First-principles data

Compound	Theory	r(Li-N), leaving ligand, reactant geometry [Å]	Wiberg-Mayer bond order to the leaving group (total)	Compliance-based force constant of the bond that breaks [N/m]	q_Bader(leaving ligand) in the reactant [e]	non-ZPE-corrected dissociation energy to fragments in their unrelaxed geometries [kJ/mol]
gas-phase reaction Li(NMe2) → Li + NMe2	PBE0-D3(BJ)	1.737	0.28	190	-0.90	222